{"compound": "WRu3Si2", "space_group": "P4/mmm", "system": "V_W^{0} defect, calculated in a cell of 24 atoms", "method": "r2SCAN meta-GGA", "average nearest-neighbor outward relaxation at the defect site [angstrom]": -0.035, "largest displacement of a host atom [angstrom]": 0.112}
{"compound": "LaYRh4Si4", "space_group": "P4/mmm", "system": "neutral Y vacancy, 40-atom cell", "method": "r2SCAN meta-GGA", "average nearest-neighbor outward relaxation at the defect site [angstrom]": -0.013, "largest displacement of a host atom [angstrom]": 0.044}
{"compound": "HfFePd6", "space_group": "P6_3/mmc", "system": "V_Hf^{0} defect, calculated in a cell of 32 atoms", "method": "r2SCAN meta-GGA", "average nearest-neighbor outward relaxation at the defect site [angstrom]": -0.026, "largest displacement of a host atom [angstrom]": 0.145}
{"compound": "Cs4Fe2O5", "space_group": "C2/c", "system": "neutral Cs vacancy (6-fold site), 44-atom cell", "method": "r2SCAN meta-GGA", "remark": "not the ground state", "average nearest-neighbor outward relaxation at the defect site [angstrom]": 0.161, "largest displacement of a host atom [angstrom]": 0.552}
{"compound": "InGa5P4As2", "space_group": "Cm", "system": "V_Ga^{0} defect (site 3 of 5), calculated in a cell of 36 atoms", "method": "r2SCAN meta-GGA", "average nearest-neighbor outward relaxation at the defect site [angstrom]": -0.134, "largest displacement of a host atom [angstrom]": 0.220}
{"compound": "CaTiIr2Ge", "space_group": "I-4m2", "system": "Ti_Ca^{0} defect, calculated in a cell of 25 atoms", "method": "r2SCAN meta-GGA", "average nearest-neighbor outward relaxation at the defect site [angstrom]": -0.041, "largest displacement of a host atom [angstrom]": 0.280}
{"compound": "Ti2Pt2Se5Te3", "space_group": "P3m1", "system": "neutral Se vacancy (site 4 of 5), 36-atom cell", "method": "rVV10", "average nearest-neighbor outward relaxation at the defect site [angstrom]": -0.015, "largest displacement of a host atom [angstrom]": 0.083}
{"compound": "V2Co2Au", "space_group": "P4/mbm", "system": "neutral Co-on-V antisite, 30-atom cell", "method": "r2SCAN meta-GGA", "remark": "doubtful", "average nearest-neighbor outward relaxation at the defect site [angstrom]": 0.003, "largest displacement of a host atom [angstrom]": 0.055}
{"compound": "hexagonal MnFeP", "space_group": "P-62m", "system": "neutral P vacancy (next to 3 Fe and 6 Mn), 27-atom cell", "method": "r2SCAN meta-GGA", "average nearest-neighbor outward relaxation at the defect site [angstrom]": -0.001, "largest displacement of a host atom [angstrom]": 0.087}
{"compound": "PbCd2Te3", "space_group": "Pmn2_1", "system": "V_Pb^{0} defect, calculated in a cell of 24 atoms", "method": "DFT (PBEsol)", "average nearest-neighbor outward relaxation at the defect site [angstrom]": -0.471, "largest displacement of a host atom [angstrom]": 0.787}
{"compound": "InAl7As8", "space_group": "Pmm2", "system": "V_As^{0} defect (site 5 of 6), calculated in a cell of 32 atoms", "method": "r2SCAN meta-GGA", "average nearest-neighbor outward relaxation at the defect site [angstrom]": -0.137, "largest displacement of a host atom [angstrom]": 0.152}
{"compound": "RuAl5", "space_group": "I4/mcm", "system": "neutral Al vacancy (2-fold site), 24-atom cell", "method": "r2SCAN meta-GGA", "average nearest-neighbor outward relaxation at the defect site [angstrom]": 0.057, "largest displacement of a host atom [angstrom]": 0.088}
{"compound": "Ti2WTa2C5", "space_group": "R-3m", "system": "V_Ta^{0} defect, calculated in a cell of 40 atoms", "method": "r2SCAN meta-GGA", "average nearest-neighbor outward relaxation at the defect site [angstrom]": 0.057, "largest displacement of a host atom [angstrom]": 0.119}
{"compound": "AlB3PAs3", "space_group": "Pm", "system": "neutral P-on-Al antisite, 32-atom cell", "method": "r2SCAN meta-GGA", "average nearest-neighbor outward relaxation at the defect site [angstrom]": 0.042, "largest displacement of a host atom [angstrom]": 0.309}
{"compound": "Ti4RhCo", "space_group": "P4/mmm", "system": "Rh_Co^{0} defect, calculated in a cell of 24 atoms", "method": "DFT (PBEsol)", "average nearest-neighbor outward relaxation at the defect site [angstrom]": 0.037, "largest displacement of a host atom [angstrom]": 0.037}
{"compound": "NbCo", "space_group": "P63/mmc", "system": "neutral Nb vacancy (6-fold site), 36-atom cell", "method": "r2SCAN meta-GGA", "average nearest-neighbor outward relaxation at the defect site [angstrom]": -0.186, "largest displacement of a host atom [angstrom]": 0.192}